Simulation summary

Zn₂ScSb [No. 139], keeping the ScAu₂Sb lattice
functional: DFT-r2SCAN
mean NN distance: 2.992 Å
average Zn-site bond length (12 nearest neighbors): 3.044 Å

C16 Zr2Ni [I4/mcm], +1.5% uniaxial strain along [110]
functional: DFT-r2SCAN
lowest optical-branch frequency at the BZ center (negative for an imaginary mode): 121.7 cm-1